formula & symmetry & case & expt. & theory & remark & result \\
\hline
Si(SeO$_{3}$)$_{2}$ & #14 & - & - & PBE & - & D$_{calc}$ 3.81 g/cc; E$_{hull}$ (compound itself excluded from the hull) 38 meV per atom; cohesion energy 4.52 eV/atom \\
Ca2Mn2Si2C & C2/m & - & - & r²SCAN & - & total magnetic moment per atom 0.00 μ_B/atom \\
RbBiO$_{3}$ & #148 & - & - & PBE & - & D$_{calc}$ 5.91 g/cc; E$_{hull}$ (compound itself excluded from the hull) -47 meV per atom; cohesion energy 3.68 eV/atom \\
AgSnF$_{6}$ & #2 & - & - & r2SCAN+rVV10 & - & formation energy -2.20 eV/atom \\
double perovskite Ba$_{2}$LuTaO$_{6}$ & - & - & - & GW (G₀W₀@r2SCAN) & - & calculated band gap 5.53 eV \\
HfO$_{2}$ & #129 & - & HfO2 (phase not stated): band gap 5.9 eV & HSE06 & - & calculated band gap 4.59 eV \\
RhTe$_{6}$Cl$_{3}$ & #167 & gap: HSE06, wavelength: 589, thickness: 500 & - & r2SCAN+rVV10 with independent particles and HSE06's gap, at long wavelengths & - & static refractive index in the independent-particle approximation 3.25; Δn(ω→0) in the IPA 0.207 \\
K3TaS4 & I-43m & start: r²SCAN & - & GW (G₀W₀@r2SCAN) & - & calculated band gap 4.45 eV \\
Zr3AlN & Cmcm & - & - & HSE06 & - & calculated band gap 0.00 eV \\
SrTi(BO$_{3}$)$_{2}$ & #176 & - & - & r²SCAN & - & total magnetic moment per atom 0.00 μ_B/atom \\
Sr2GeP4 & I-42d & gap: G0W0, wavelength: 808, thickness: 500 & - & r2SCAN with independent particles and G0W0's gap, where absorption reaches 1 per μm & 0.46 eV above the gap & absorption onset (α = 1 μm⁻¹) 1.92 eV \\
Sc2Rh5CuB2 & P4/mbm & - & - & r²SCAN & - & formation energy -0.78 eV/atom \\
ThMn$_{4}$As$_{4}$ & #10 & - & - & HSE06 & - & calculated band gap 0.19 eV \\
Cs$_{4}$OI$_{2}$ & #139 & - & - & PBE & - & atomic volume 49.4 Å³ per atom \\
Cu2TiCl6 & P-3 & - & - & HSE06 & - & calculated band gap 1.88 eV \\
HgB2S4 & I-4 & - & - & r2SCAN+rVV10 & - & calculated band gap 1.91 eV \\
Mn$_{2}$Fe$_{6}$O$_{11}$ & #1 & transition: Curie & - & r²SCAN & - & energy of the spin-disordered state relative to the magnetically ordered state 145 meV per spin; ratio of spin-disordered to spin-ordered local moment magnitude 101 %; pressure change ΔP induced by magnetic disorder 2.2 GPa \\
Sr(HSO4)2·H2O & C2 & - & - & r2SCAN+rVV10 & - & atomic volume 11.7 Å³ per atom \\
Cs$_{3}$ScO$_{3}$ & #12 & - & - & HSE06 under pressure (with r2SCAN's cells and pressures) & - & derivative of the minimum direct HSE06 bandgap with respect to ln V -4.02 eV \\
NbCoPt$_{2}$ & #139 & - & - & r2SCAN+rVV10 & the magnetic order is undecided & maximum on-site magnetic moment 1.77 μB; μ_0M_s 0.00 T; abs((N_↑ − N_↓)/(N_↑ + N_↓)) at E$_{F}$ 0.0 %; ferromagnetic stabilization energy relative to the lowest competing magnetic order -2 meV per magnetic atom \\
LuB$_{3}$O$_{6}$ & #72 & - & - & r²SCAN & - & total magnetic moment per atom 0.00 μ_B/atom \\
ZnMoF$_{6}$ & #148 & - & - & r2SCAN+U & - & atomic volume 13.1 Å³ per atom \\
AlRhSe$_{3}$ & #33 & - & - & r²SCAN & - & total magnetic moment per atom 0.00 μ_B/atom \\
La$_{2}$I$_{3}$ & #12 & - & - & r2SCAN+rVV10 & - & formation energy -1.42 eV/atom \\